First-principles data

Formula & System & Theory & Local magnetic moment in the atomic spheres of the W at 17.44 fs [μ_B] & Local magnetic moment in the atomic spheres of the W at 32.99 fs [μ_B] & Local magnetic moment in the atomic spheres of the W at 49.53 fs [μ_B] & Local magnetic moment in the atomic spheres of the W at 70 fs [μ_B] & Local magnetic moment in the atomic spheres of the W at 94.9 fs [μ_B] & Local magnetic moment in the atomic spheres of the W at 121.36 fs [μ_B] \\
\hline
pristine W(100) & recoil ejection of W from the surface, one trajectory, outermost W atom holding 9 W-W bonds to the surface given 13.4 eV at 25° from the outward surface normal, random unshadowed azimuth, cell area 0.80 nm², T = 0 K & r²SCAN molecular dynamics & 1.35 & 2.61 & 3.15 & 3.46 & 3.81 & 4.02 \\